Simulation summary

Formula  Theory  Remark  Log10 of the desorption rate constant in s⁻¹ (200 °C)  Log10 of the desorption rate constant in s⁻¹ (300 °C)  Log10 of the desorption rate constant in s⁻¹ (400 °C)
CH2NH adsorbed on the (100) facet of NiAl with Al as the terminating layer  detailed balance with unit sticking on r²SCAN+rVV10//rev-vdW-DF2  the same calculation in rev-vdW-DF2 missed its lab check on binding energies  -14.2  -8.6  -4.7